Calculated properties

nitrogen-containing SiO$_2$ on the (001) surface of silicon, Si atom (bonded to 1 F at 1.62 Å, 1 N at 1.74 Å and 2 Si at 2.33 to 2.36 Å; bonded to the added F; 1.3 Å into the Si from the interface) at a regular Si-Si bond with added F (charge -1; 1.2 Å into the Si from the interface) in a stack by r2SCAN ΔSCF on HSE06 geometries (remark: atoms' shifts narrowly missed their lab check; one small model of the interface; atoms move off their sites; the frozen core made Si's shifts 12% too large in test molecules) → Si 2p binding energy shift with respect to the average in the interior of defect-free silicon 1.36 eV